Computed values

Formula & Space group & System & Functional & Result & measured \\
\hline
ZnCr2Se4 & Fd-3m & - & DFT-PBE & unit cell dimension a 10.59 Å; density 5.429 g cm⁻³; mean nearest-neighbour distance 2.501 Å; shortest Cr–neighbor distance in the first coordination shell 2.541 Å; maximum first-shell bond length around chromium 2.541 Å & a = 10.44 Å (spinel), density = 5.55 g/cm³ (spinel, X-ray) \\
Hf1 N3 Zr2 & #11 & - & DFT-PBE & unit cell dimension a 5.612 Å; b 3.232 Å; c-axis lattice parameter 7.927 Å; density 9.307 g cm⁻³; mean nearest-neighbour distance 2.262 Å; conventional unit-cell parameter β 90.05 ° & - \\
ordered Zr0.25Ti0.75Si2 & #21 & +1% uniaxial deformation along [100] & DFT-PBEsol & unit cell dimension a 8.385 Å; b 8.628 Å; c-axis lattice parameter 4.837 Å; density 4.360 g cm⁻³; mean nearest-neighbour distance 2.544 Å; shortest Si–neighbor distance in the first coordination shell 2.515 Å & - \\
CoSn2P2O10 & P21/c & - & PBE+U & unit cell dimension a 7.570 Å; b 7.791 Å; c-axis lattice parameter 7.411 Å; conventional unit-cell parameter β 119.0 ° & - \\
Hf1 N2 Nb1 & #8 & +2% biaxial strain parallel to (001) & DFT-r2SCAN & unit cell dimension a 16.68 Å; b 3.204 Å; c-axis lattice parameter 5.424 Å; density 10.86 g cm⁻³; mean nearest-neighbour distance 2.209 Å; shortest N–neighbor distance in the first coordination shell 2.179 Å & - \\
Sr2IrNiO6 & I4/m & at 8 GPa & DFT-PBE & unit cell dimension a 5.451 Å; c-axis lattice parameter 7.925 Å; density 7.364 g cm⁻³; mean nearest-neighbour distance 2.064 Å; shortest Ni–neighbor distance in the first coordination shell 1.979 Å; maximum first-shell bond length around nickel 2.011 Å & - \\
Ga3PAs2 & P3m1 & +1.5% biaxial strain in the (0001) plane & DFT-PBE & unit cell dimension a 4.065 Å; c-axis lattice parameter 9.751 Å; density 4.640 g cm⁻³; mean nearest-neighbour distance 2.449 Å; shortest Ga–neighbor distance in the first coordination shell 2.390 Å; maximum first-shell bond length around gallium 2.490 Å & - \\
Sn1 Te4 Zr1 & - & 2D sheet, +0.8% uniaxial strain along the shortest lattice vector & DFT (LDA) & unit cell dimension a 3.912 Å; b 7.072 Å; mean nearest-neighbour distance 2.877 Å; separation of the outermost nuclei along the surface normal 3.542 Å; shortest Zr–neighbor distance in the first coordination shell 2.866 Å; maximum first-shell bond length around zirconium 2.870 Å & - \\